First-principles data

## a-Al2O3 slab with 7.2 surface OH per nm², inhibitor layer of phenol (bound by phenol + OH* → C6H5O* + H2O), 1.11 nm² cell
HSE06-D3(BJ)//r²SCAN+rVV10 results
remark: r2SCAN+rVV10 missed its lab check on layers' densities and losses; one patch of a glass that a learned potential made; the slab has a lower form
reaction energy per added molecule (from 0 to 0.9 per nm²): -0.72 eV
reaction energy per added molecule (from 0.9 to 1.8 per nm²): -0.55 eV
reaction energy per added molecule (from 1.8 to 2.7 per nm²): -0.41 eV
reaction energy per added molecule (from 2.7 to 3.6 per nm²): -0.42 eV
reaction energy per added molecule (from 3.6 to 4.5 per nm²): 0.38 eV

## a-Si3N4 slab terminated by NH2 (4.3 nm⁻²) and NH (4.3 nm⁻²), inhibitor layer of benzotriazole (bound by benzotriazole + NH2* → C6H4N3* + NH3), 1.16 nm² cell
ωB97M-V//r²SCAN+rVV10 results
remark: r2SCAN+rVV10 missed its lab check on layers' densities and losses; one patch of a glass that a learned potential made; the slab has a lower form
reaction energy per added molecule (from 0 to 0.9 per nm²): -0.54 eV
reaction energy per added molecule (from 0.9 to 1.7 per nm²): -0.45 eV
reaction energy per added molecule (from 1.7 to 2.6 per nm²): -0.22 eV
reaction energy per added molecule (from 2.6 to 3.4 per nm²): -0.09 eV
reaction energy per added molecule (from 3.4 to 4.3 per nm²): 0.22 eV

## clean molybdenum (110) surface, inhibitor layer of CF3C2H4SH (bound by CF3C2H4SH → C3H4SF3* + ½ H2), 1.54 nm² cell
r²SCAN+rVV10 results
remark: this method missed its lab check on layers' densities and losses; its electronic state is in doubt
reaction energy per added molecule (from 3.9 to 4.6 per nm²): -2.63 eV
reaction energy per added molecule (from 4.6 to 5.2 per nm²): -1.71 eV
reaction energy per added molecule (from 5.2 to 5.9 per nm²): -1.69 eV
reaction energy per added molecule (from 5.9 to 6.5 per nm²): 1.39 eV

## a-SiO2 slab with 4.1 surface OH per nm², inhibitor layer of octylphosphonic acid (bound by OctPO3H2 + OH* → PC8H18O3* + H2O), 1.45 nm² cell
r²SCAN+rVV10 results
remark: this method missed its lab check on layers' densities and losses; one patch of a glass that a learned potential made; the slab has a lower form
reaction energy per added molecule (from 0 to 0.7 per nm²): -1.18 eV
reaction energy per added molecule (from 0.7 to 1.4 per nm²): -1.00 eV
reaction energy per added molecule (from 1.4 to 2.1 per nm²): -0.71 eV
reaction energy per added molecule (from 2.1 to 2.8 per nm²): -0.90 eV
reaction energy per added molecule (from 2.8 to 3.4 per nm²): -0.40 eV
reaction energy per added molecule (from 3.4 to 4.1 per nm²): -0.85 eV

## a-MoO3 surface (4.1 OH nm⁻²) representing the native oxide of molybdenum, inhibitor layer of pyridine (bound by pyridine → C5H4N* + H*), 1.46 nm² cell
rev-vdW-DF2//r²SCAN+rVV10 results
remark: r2SCAN+rVV10 missed its lab check on layers' densities and losses; its electronic state is in doubt; one patch of a glass that a learned potential made; sensitive to the site; some protons have moved; this layer may not form
reaction energy per added molecule (from 0 to 0.7 per nm²): -1.65 eV
reaction energy per added molecule (from 0.7 to 1.4 per nm²): -0.98 eV

## clean tungsten (110) surface, inhibitor layer of pyrrole (bound by pyrrole → C4H4N* + ½ H2), 1.48 nm² cell
rev-vdW-DF2//r²SCAN+rVV10 results
remark: r2SCAN+rVV10 missed its lab check on layers' densities and losses; the full layer is unfavourable at 200 °C and 100 Pa
reaction energy per added molecule (from 4 to 4.7 per nm²): -0.21 eV
reaction energy per added molecule (from 4.7 to 5.4 per nm²): 1.00 eV

## unmodified WO3(001) in the monoclinic phase, ordered monolayer of the thiol C12H10S (R-SH → RS* + H*, R = biphenyl-4-yl, H* on a surface anion)
BEEF-vdW on rev-vdW-DF2 geometries results
remark: not checked against measurements; a small difference, which magnifies errors; at one density or more, protons moved, so the layer isn't quite the equation's product
reaction energy per added molecule (on going from 1.84 to 3.69 per nm², negative if favourable): -1.0 eV

## unmodified HfO2(-111) in the monoclinic phase, ordered monolayer of the thiol C11H25NS (R-SH → RS* + H*, R = 11-aminoundecyl, H* on a surface anion)
rev-vdW-DF2 results
remark: not checked against measurements; a small difference, which magnifies errors; at one density or more, protons moved, so the layer isn't quite the equation's product
reaction energy per added molecule (on going from 2.29 to 4.58 per nm², negative if favourable): -1.8 eV

## unmodified TiN (100) surface, ordered monolayer of the phosphonic acid C2H7O3P (R-PO(OH)2 → RPO3H* + ½ H2, R = ethyl)
rev-vdW-DF2 results
remark: not checked against measurements; a small difference, which magnifies errors
reaction energy per added molecule (on going from 3.20 to 3.74 per nm², negative if favourable): -2.7 eV
reaction energy per added molecule (on going from 3.74 to 4.48 per nm², negative if favourable): -3.3 eV

## bare Cu(111) substrate, ordered monolayer of the carboxylic acid C5H10O2 (R-COOH → RCOO* + ½ H2, R = butyl)
BEEF-vdW on rev-vdW-DF2 geometries results
remark: not checked against measurements; a small difference, which magnifies errors
reaction energy per added molecule (on going from 3.64 to 4.55 per nm², negative if favourable): -0.8 eV
reaction energy per added molecule (on going from 4.55 to 5.21 per nm², negative if favourable): 0.3 eV

## clean C54-TiSi2(001), inhibitor layer of (dimethylamino)trimethylsilane (bound by SiMe3(NMe2) → SiC3H9* + C2H6N*), 1.57 nm² cell
rev-vdW-DF2//r²SCAN+rVV10 results
remark: r2SCAN+rVV10 missed its lab check on layers' densities and losses; its electronic state is in doubt; the slab has a lower form
reaction energy per added molecule (from 0.6 to 1.3 per nm²): -1.18 eV
reaction energy per added molecule (from 1.3 to 1.9 per nm²): -0.40 eV

## unmodified Cu2O (111) surface, ordered monolayer of the sulfonic acid C10H5F17O3S (R-SO3H → RSO3* + H*, R = 1H,1H,2H,2H-perfluorodecyl, H* on a surface anion)
rev-vdW-DF2 results
remark: not checked against measurements; a non-stoichiometric surface may be more stable; a small difference, which magnifies errors; at one density or more, includes a rearrangement of the surface
reaction energy per added molecule (on going from 1.61 to 2.15 per nm², negative if favourable): -2.9 eV
reaction energy per added molecule (on going from 2.15 to 3.23 per nm², negative if favourable): -3.2 eV

## bare Ru(0001), inhibitor layer of ethanethiol (bound by EtSH → C2H5S* + ½ H2), 1.57 nm² cell
RPBE//r²SCAN+rVV10 results
remark: r2SCAN+rVV10 missed its lab check on layers' densities and losses
reaction energy per added molecule (from 0 to 0.6 per nm²): -1.64 eV
reaction energy per added molecule (from 0.6 to 1.3 per nm²): -1.50 eV
reaction energy per added molecule (from 1.3 to 1.9 per nm²): -1.28 eV
reaction energy per added molecule (from 1.9 to 2.5 per nm²): -1.21 eV
reaction energy per added molecule (from 2.5 to 3.8 per nm²): -1.11 eV
reaction energy per added molecule (from 3.8 to 4.4 per nm²): -0.77 eV

## clean NiSi(010) (Pnma setting, b the shortest axis), inhibitor layer of aniline (bound by aniline → C6H6N* + H*), 1.13 nm² cell
r²SCAN+rVV10 results
remark: this method missed its lab check on layers' densities and losses; the slab has a lower form
reaction energy per added molecule (from 0 to 0.9 per nm²): -2.15 eV
reaction energy per added molecule (from 0.9 to 1.8 per nm²): -1.90 eV
reaction energy per added molecule (from 1.8 to 2.7 per nm²): -1.40 eV
reaction energy per added molecule (from 2.7 to 3.5 per nm²): -1.04 eV

## bare anatase TiO2(101), ordered monolayer of the carboxylic acid C7H6O2 (R-COOH → RCOO* + H*, R = phenyl, H* on a surface anion)
rev-vdW-DF2 results
remark: not checked against measurements; a small difference, which magnifies errors
reaction energy per added molecule (on going from 2.58 to 3.45 per nm², negative if favourable): -1.7 eV

## bare rutile SnO2(110), ordered monolayer of the thiol C8H18S (R-SH → RS* + H*, R = octyl, H* on a surface anion)
optB88-vdW on rev-vdW-DF2 geometries results
remark: not checked against measurements; sensitive to the slab's thickness; a small difference, which magnifies errors
reaction energy per added molecule (on going from 2.33 to 3.11 per nm², negative if favourable): -2.3 eV

## bare Pt(111), ordered monolayer of the thiol C4H10S (R-SH → RS* + ½ H2, R = butyl)
rev-vdW-DF2 results
remark: not checked against measurements; a small difference, which magnifies errors
reaction energy per added molecule (on going from 3.75 to 4.28 per nm², negative if favourable): -1.3 eV
reaction energy per added molecule (on going from 4.28 to 5.00 per nm², negative if favourable): -1.4 eV

## unmodified AlN (10-10) surface, ordered monolayer of the thiol C18H38S (R-SH → RS* + H*, R = octadecyl, H* on a surface anion)
optB88-vdW on rev-vdW-DF2 geometries results
remark: not checked against measurements; a small difference, which magnifies errors
reaction energy per added molecule (on going from 2.59 to 3.24 per nm², negative if favourable): -4.9 eV
reaction energy per added molecule (on going from 3.24 to 4.32 per nm², negative if favourable): -5.2 eV

## Si(111), with one H on each top Si atom, ordered monolayer of the alkene C14H25F3 (Si-H* + R-CH=CH2 → Si-CH2CH2R*, R = 12,12,12-trifluorododecyl)
r²SCAN+rVV10 on rev-vdW-DF2 geometries results
remark: not checked against measurements; a small difference, which magnifies errors
reaction energy per added molecule (on going from 3.13 to 3.91 per nm², negative if favourable): -2.7 eV

## bare Rh(111), ordered monolayer of the phosphonic acid C12H27O3P (R-PO(OH)2 → RPO3H* + ½ H2, R = dodecyl)
optB88-vdW on rev-vdW-DF2 geometries results
remark: not checked against measurements; a small difference, which magnifies errors
reaction energy per added molecule (on going from 3.22 to 4.02 per nm², negative if favourable): -3.1 eV
reaction energy per added molecule (on going from 4.02 to 4.60 per nm², negative if favourable): -2.6 eV

## hydroxylated wurtzite ZnO(0001), with 5.6 bridging OH per nm², inhibitor layer of aniline (bound by aniline + OH* → C6H6N* + H2O), 1.44 nm² cell
optB88-vdW//r²SCAN+rVV10 results
remark: r2SCAN+rVV10 missed its lab check on layers' densities and losses; the full layer is unfavourable at 200 °C and 100 Pa
reaction energy per added molecule (from 4.2 to 4.9 per nm²): 0.36 eV
reaction energy per added molecule (from 4.9 to 5.5 per nm²): 1.39 eV